Within r2SCAN+SOC, Br replacing Se in Ti3NSe (Cmcm) (1 of 6 replaced) is found to have a density of states within about 0.4 eV of the Fermi level of 0.607 states/eV per atom.
Ge substituting for C (next to 1 Si and 3 Ti) in Ti2SiMoC4 (P3m1) (1 in 16) was studied in r2SCAN, where its density of states within about 0.4 eV of the Fermi level equals 0.343 states/eV per atom.
Within HSE06, B replacing N (site 1 of 2) in β-Cr2N (doped with 16.7% boron) is found to have a density of states within about 0.4 eV of the Fermi level of 0.665 states/eV per atom.
Within HSE06, Ba2SrFeO6 (I4/m) is found to have a density of states within about 0.4 eV of the Fermi level of 0.167 states/eV per atom, a spin polarisation near the Fermi level of -73.07 % and a largest spin moment on one atom of 2.656 μB.
BaZnAlSi2 (I-4m2) was studied in HSE06, where its density of states within about 0.4 eV of the Fermi level equals 0.304 states/eV per atom.
Within HSE06, Mg replacing Fe in L12 Fe3Ge (1 of 24 replaced) is found to have a density of states within about 0.4 eV of the Fermi level of 0.303 states/eV per atom, a spin polarisation near the Fermi level of -34.39 %, a net spin moment of the cell of 65.09 μB and a largest spin moment on one atom of 3.052 μB.
ZrNbIr10 (C2/m) was studied in LDA, where its density of states within about 0.4 eV of the Fermi level equals 0.778 states/eV per atom.
TiCr2O6 (P-31m) was studied in LDA, where its density of states within about 0.4 eV of the Fermi level equals 0.461 states/eV per atom, its spin polarisation near the Fermi level equals 95.58 % and its largest spin moment on one atom equals 1.599 μB.
Within HSE12s, Cs2CuAgCrTe4 (Cm) is found to have a density of states within about 0.4 eV of the Fermi level of 0.315 states/eV per atom, a spin polarisation near the Fermi level of 17.03 %, a largest spin moment on one atom of 3.606 μB and an energy of mixing from Cs2Cu2CrTe4 and Cs2Ag2CrTe4 in the C2/m structure of 8.716 meV/atom.
Within r2SCAN+SOC, Ga replacing Al (next to 4 Pt) in Pt2CuAl3 (P-4m2) (1 of 12 replaced) is found to have a density of states within about 0.4 eV of the Fermi level of 0.368 states/eV per atom.
Within r2SCAN+D3(BJ), BaNb6ZnO9 (I2_12_12_1) (distant dopant pair) is found to have a density of states within about 0.4 eV of the Fermi level of 0.330 states/eV per atom.
Ag replacing Pt in Mg4PtSi2 (R-3m) (1 of 4 replaced) was studied in LDA, where its density of states within about 0.4 eV of the Fermi level equals 0.330 states/eV per atom.
La substituting for Ta (site 2 of 3) in TaSe2 (P-6m2) (1 in 16) was studied in rVV10 (remark: doubtful: the cells may differ in a second way, such as a distortion that only some of them made, so their differences needn't come from the stated change), where its density of states within about 0.4 eV of the Fermi level equals 0.634 states/eV per atom.
Sc2Pt10SiGe (I4/mmm) was studied in OFR2, where its density of states within about 0.4 eV of the Fermi level equals 0.374 states/eV per atom.
Cs replacing Ba in Ba2P (Cmce) (1 of 16 replaced) was studied in HSE06, where its density of states within about 0.4 eV of the Fermi level equals 0.424 states/eV per atom.
Within HSEsol, Ca2LaIr (Pnma) is found to have a density of states within about 0.4 eV of the Fermi level of 0.631 states/eV per atom.